orthorhombic Tl₂LiAgIBrCl₂ (Pmm2) by GGA-PBEsol (remark: doubtful: the cell and its end members may not have kept one structure) → alloy formation enthalpy from the Pmm2 parent compounds Tl₂LiAgBr₂Cl₂ and Tl₂LiAgI₂Cl₂ -3.898 meV atom⁻¹